First-principles data

La2Zr2N3 [C2/m] / DFT-r2SCAN / maximum on-site magnetic moment: 0.12 Bohr magnetons / saturation magnetization: 0.00 T / abs(P(E_F)): 0.00 %
Fe2Zn11 [I-43m, #217] / DFT-r2SCAN / incompressibility: 107 GPa
Cd2HgMgTe4 (110) surface [I-42m, #121] / DFT-r2SCAN / surface formation energy: 0.26 J/m^2
Mg4NiPb [Immm, #71] / DFT-r2SCAN / magnetic moment per atom: 0.00 μB/atom